Simulation summary

Task: estimate the rev-vdW-DF2 result for the W_Co defect 4.1 Å beneath the Al/Co-terminated (110) surface of CoAl.
Answer: height of W above the clean surface's top atoms -4.04 Å, displacement of W from the lattice site 0.10 Å, distance from W to the nearest Al 2.55 Å, distance from W to the nearest Co 2.77 Å, Bader charge of W -2.22 e and largest displacement of a host atom 0.19 Å